Computed values

formula, space group, system, method, remark, result
gaseous GeHI, -, name: iodogermylene, B2GP-PLYP-D3(BJ)//ωB97X-D3(BJ), -, VIE 8.96 eV
hydroxyl-terminated wurtzite ZnO(0001) with bridging OH at a surface density of 5.6 nm⁻², -, "surface Zn atom (bonded to 4 O, and to O of the adsorbate; 1.1 Å below the adsorbate-free surface's top heavy atom) beside intact adsorbed MoO2Cl2, coverage 0.92 per nm²", r2SCAN ΔSCF on r2SCAN+rVV10 geometries, "its lab check passed, but had no case like this; the slab has an unscreened polarization field; partly dissociated, with a bond stretched by over 18%; a bond of the surface opens", ΔBE_final(Zn 2p3/2) vs. substrate peak 0.23 eV
amorphous SiO2 with 4.1 OH per nm², -, "reaction O-H* + O-AlEt2* → (O)2AlEt* + C2H6 (later ligand exchange; following O-H* + AlEt3 → O-AlEt2* + C2H6; the grafted Al is bonded to one O and one OH of the surface), 1.45 nm² cell", RPBE//r2SCAN+rVV10, not checked against measurements; one patch of a glass that a learned potential made, "ΔE to the non-interacting products (reaction energy) -1.28 eV; reaction energy to the adsorbed products, before desorption -1.04 eV; desorption energy of the gas-phase product -0.24 eV"
"Y,Ce-codoped t-Hf0.5Zr0.5O2 (P42/nmc) with 12.5% Y and 6.25% Ce on the cation sublattice and 3.12% of O sites vacant for charge compensation", -, "stress-free, one quasi-random Hf13Zr13Y4Ce2O62 cell", r2SCAN+rVV10, "the tetragonal cell is distorted, and is tetragonal only on average; nearer to cubic than to tetragonal", V/N_cation 34.03 Å^3
diamond cubic Si, Fd-3m, "Ga on Si's site next to interstitial C, net spin 1 μB at charge 0 and 0 μB at charge -1, in a metastable form at charge -1", DFT-HSE06, such values missed their lab check, emission linewidth at 0 K for hole capture by the -1 charge state 0.12 eV
splitting of molecularly adsorbed P2 into 2 P adatoms on Al/Sc-terminated Al3Sc(111), -, -, optB88-vdW//rev-vdW-DF2, not checked against measurements, reaction energy with each species adsorbed separately -0.64 eV
β-silicon nitride, -, "Ga dopant on a Si site, charge 0, spin 1/2, about Cs symmetry, nucleus: Ga with 4 N at 1.85 to 1.95 Å, part of the defect, 1.95 Å from the atom with the most spin", r2SCAN on HSE06 geometries, the isotropic part lacks core polarization; in a test radical the isotropic part was over 25% off the all-electron value, isotropic hyperfine parameter a(⁶⁹Ga) -56.5 MHz; ⁶⁹Ga anisotropic hyperfine parameter b (A∥ = a + 2b) -1.99 MHz
non-crystalline Ta2O5 with 4.7 surface OH groups per square nanometer, -, "reaction O-H* + Ru(tmm)(CO)3 → O-Ru(CO)3(tmm·H)* (Ru(tmm)(CO)3 = tricarbonyl(trimethylenemethane)ruthenium) at a full inhibitor layer of trimethoxy(propyl)silane (bound by Si(nPr)(OMe)3 + H* → SiC5H13O2* + CH4O; 1.6 per nm²), less one molecule per cell,, 1.27 nm² cell", HSE06-D3(BJ)//r2SCAN+rVV10, not checked against measurements; one patch of a glass that a learned potential made; the slab has a lower form, "transition-state energy referenced to the reactants at infinite separation 0.44 eV; barrier height measured from the adsorbed state 1.22 eV; transition-state energy difference between the inhibited and uninhibited surfaces (inhibited − uninhibited, each at its best site) 0.30 eV; reaction energy before product desorption, relative to the separated reactants -0.95 eV"
fluorinated β-Ga2O3(010) with 11.6×10¹⁴ F/cm², -, "reaction Ga(py)* + pyridine(g) → Ga(py)2* (py = pyridine) at a top Ga atom (originally bonded to 3 F and 2 O), 1.37 nm² cell", r2SCAN+rVV10, "not checked against measurements; a state may be metastable; crowded by its periodic images; the surface is metastable, as it has a lower form", reaction energy ΔE for taking up the ligand -0.10 eV
the gas-phase dissociative ionization e⁻ + InMe2(iPr) → InMe(iPr) + CH3⁺ + 2 e⁻, -, -, CCSD(T)//ωB97X-D3(BJ), not checked against measurements, thermochemical threshold Eth(0 K) 12.48 eV
wurtzite Al0.67Sc0.33N containing 8.33 at.% boron relative to total cations, -, "(0001) film at 0% biaxial strain, one quasi-random Al28Sc16B4N48 cell, uniform polarization reversal through the layered hexagonal structure", DFT-PBEsol, the same calculation in r2SCAN+rVV10 missed its lab check; real films switch at far lower fields, "intrinsic coercive field from the maximum slope of the switching path, forward 19.0 MV/cm; Ec (intrinsic, max. path slope, backward) 25.1 MV/cm"
clean (110) surface of RuAl, -, "N atom (in C11H22HfN3; bonded to 2 C and Hf, and to Ru of the surface) of reacted HfCp(NMe2)3 (split into C11H22HfN3 (on Al and Ru) and H (on Ru)), coverage 1.00 per nm²", r2SCAN+rVV10, other products may be lower, d_N-C 1.47 Å; d_N-Hf 2.18 Å; bond length between adsorbate N and surface Ru 2.21 Å; height above the topmost non-hydrogen atom of the adsorbate-free surface 2.5 Å
amorphous In2O3, -, "O atom (bonded to 4 In; 3.63 Å from the defect) at interstitial H (charge +1; as a hydroxyl; nearest metals In at 2.7 Å, In at 2.7 Å, In at 2.8 Å, In at 3.1 Å and In at 3.3 Å)", LAK on r2SCAN geometries, such values missed their lab check; a learned potential made the glass; includes a lasting rearrangement of the glass, C_Q(¹⁷O) -2.33 MHz
indium (In), "I4/mmm, #139", "body-centred tetragonal structure, in tension along [001], other stresses relaxed", DFT-r2SCAN, "in r2SCAN the structure is unstable, or nearly so, even before it's strained", true tensile stress at 1% strain 0.12 GPa; true tensile stress at 2.5% strain 0.34 GPa; true tensile stress at 5% strain 0.75 GPa; true tensile stress at 7.5% strain 1.20 GPa; true tensile stress at 10% strain 1.68 GPa; true tensile stress at 12.5% strain 2.15 GPa
alpha-gallium nitride, -, "Sb dopant on a N site, net spin 1 μB at charge +1 and 0 μB at charge 0", DD-r2SCAN, such values missed their lab check, FWHM at 0 K of the luminescence from electron capture by a centre of charge +1 0.40 eV; emission linewidth at 0 K for hole capture by the 0 charge state 0.36 eV
the gas-phase dissociative ionization e⁻ + GeHBr → GeBr⁺ + H + 2 e⁻, -, -, B2GP-PLYP-D3(BJ)//ωB97X-D3(BJ), not checked against measurements, thermochemical threshold Eth(0 K) 9.94 eV
HZO (HfZrO4), "Pc, #7", "defect pair of a F dopant on an O site and H in an interstitial position, polar orthorhombic phase, Hf and Zr in alternate (001) planes, charge +1, spin 1/2, on the O site with 1 Hf and 2 Zr at a mean 2.11 Å, about C1 symmetry, nucleus: Zr with 7 O at 2.07 to 2.21 Å, 3.34 Å from the atom with the most spin", DFT-HSE06, "hardly checked against measurements for such a metal; this charge is never the stable one; much of the isotropic part may be the PAW potential's error; the isotropic part is numerically unsure by about 3 MHz; the orbital term is left out, and may be large; the isotropic part lacks core polarization", ⁹¹Zr Fermi contact term A_iso 16.1 MHz
gas-phase dissociative electron attachment e⁻ + Zr(CH2Ph)Cl3 → Zr(CH2Ph)Cl2 + Cl⁻, -, -, B2GP-PLYP-D3(BJ)//ωB97X-D3(BJ), not checked against measurements, thermochemical threshold Eth(0 K) 1.33 eV
wurtzite AlN co-doped with Zn (16.7% of cation sites) and Ge (16.7% of cation sites), -, "stress-free, one quasi-random Al32Zn8Ge8N48 cell", r2SCAN+rVV10, -, effective coordination number around N 3.9; average bond length of N 1.898 Å
RuOF4 adsorbed on Ru(0001), -, -, optB88-vdW//rev-vdW-DF2, the same calculation in rev-vdW-DF2 missed its lab check on binding energies, adsorption free energy in the harmonic approximation at 200 °C and 10 Pa -3.35 eV; adsorption free energy in the harmonic approximation at 300 °C and 10 Pa -3.08 eV; adsorption free energy in the harmonic approximation at 400 °C and 10 Pa -2.82 eV
gaseous TeMeBr⁻, -, "doublet, anion of: bromo(methyl)tellurium", ωB97X-D3(BJ), -, R_Te–C 2.137 Å; R_Te–Br 3.041 Å; θ(Br–Te–C) 81 degrees
gaseous SiHMe2, -, name: hydridodimethylsilicon, binary-encounter-Bethe (BEB) theory on Hartree-Fock orbitals with an ωB97M-V threshold, not checked against measurements, total electron-impact ionization cross section Q_ion(50 eV) 9.58 Å²; total electron-impact ionization cross section Q_ion(70 eV) 9.86 Å²; total electron-impact ionization cross section Q_ion(100 eV) 9.34 Å²; total electron-impact ionization cross section Q_ion(200 eV) 7.12 Å²; total electron-impact ionization cross section Q_ion(500 eV) 4.04 Å²; total electron-impact ionization cross section Q_ion(1000 eV) 2.42 Å²
ferroelectric orthorhombic hafnium oxide, -, "C dopant on an O site, in its lowest form at each charge", DFT-HSE06, the supercell may bias an open shell's anisotropy; not checked against measurements, "strain derivative of the defect formation energy, dE_f/dε, for biaxial tension in the (001) plane, q = +1, EF at the VBM -291 meV/%; first derivative of the defect formation energy with respect to tensile strain, [100] uniaxial stress, q = +1, Fermi level pinned at the top of the valence band -139 meV/%"
C2H2/β-Mo2N(001) (mixed Mo/N termination), -, -, rev-vdW-DF2, -, adsorption-induced change in zero-point energy 0.01 eV; net Bader charge of the adsorbate -0.97 e; change in work function due to adsorption of one adsorbate per 1.08 nm² 0.03 eV; ω_max of the adsorbate (harmonic) 2884 cm^-1